DFT results

Q: What does DD-r2SCAN give for vanadium in an interstitial position neighboring gold at a substitutional site in Si (elemental silicon) (in its lowest form at each charge) (remark: the spin is unsure)?
A: The relaxation volume of the defect with charge 0 is 9.3 Å³, the minimum dE_f/dε over defect orientations for biaxial tensile strain in the (001) plane, charge state 0 is -85 meV/%, the maximum dE_f/dε over defect orientations for biaxial tensile strain in the (001) plane, charge state 0 is -48 meV/%, the rate of change of the formation energy with uniaxial-stress tensile strain along [110], q = 0, lowest value over orientations is -60 meV/% and the rate of change of the formation energy with uniaxial-stress tensile strain along [110], q = 0, highest value over orientations is -18 meV/%.

Q: What does HSE give for gallium-site nickel in GaP (gallium(III) phosphide) (in its lowest form at each charge) (remark: not checked against measurements)?
A: The charge-state -2 relaxation volume, Fermi level pinned to the valence band edge is -5.5 Å³, the ΔV_rel (q = -2, E_F = E_C) is 0.9 Å³, the sensitivity of the defect formation energy to biaxial tensile strain in the (001) plane, charge state -2, electron chemical potential at the VBM is 34 meV/%, the strain derivative of the defect formation energy for uniaxial stress along [110] (tensile strain positive), charge state -2, E_F at the VBM, minimum over defect orientations is 6 meV/% and the max ∂E_form/∂ε for [110] uniaxial stress, tension positive, maximum taken over orientations, charge state q = -2, ε_F = VBM is 28 meV/%.

Task: estimate the r²SCAN result for nitrogen-site sulfur neighboring nitrogen-site oxygen in cubic boron nitride (in its lowest form at each charge) (remark: not checked against measurements).
Answer: relaxation volume of the defect with charge 0 13.2 Å³, minimum dE_f/dε over defect orientations for biaxial tensile strain in the (001) plane, charge state 0 -611 meV/%, maximum dE_f/dε over defect orientations for biaxial tensile strain in the (001) plane, charge state 0 -306 meV/%, rate of change of the formation energy with uniaxial-stress tensile strain along [110], q = 0, lowest value over orientations -450 meV/% and rate of change of the formation energy with uniaxial-stress tensile strain along [110], q = 0, highest value over orientations -140 meV/%

Task: estimate the r²SCAN result for Al on Ge's site next to N on O's site in rutile GeO2 (P42/mnm) (in its lowest form at each charge) (remark: depends on the cell's size; not checked against measurements).
Answer: charge-state +4 relaxation volume, Fermi level pinned to the valence band edge 15.9 Å³, ΔV_rel (q = +4, E_F = E_C) 48.8 Å³, sensitivity of the defect formation energy to biaxial tensile strain in the (001) plane, charge state +4, electron chemical potential at the VBM -377 meV/%, strain derivative of the defect formation energy for uniaxial stress along [100] (tensile strain positive), charge state +4, E_F at the VBM, minimum over defect orientations -157 meV/% and max ∂E_form/∂ε for [100] uniaxial stress, tension positive, maximum taken over orientations, charge state q = +4, ε_F = VBM -43 meV/%